Simulation summary

InGaZnO₄ (amorphous, low density, 5.24 g/cm³), In atom (bonded to 6 O at 2.09 to 2.41 Å), defect-free, quenched sample 7
functional: HSE06 on r2SCAN geometries
remark: such values missed their lab check, which had only other elements; a learned potential made the glass
¹¹⁵In quadrupole coupling C_Q (eQV_zz/h): -225 MHz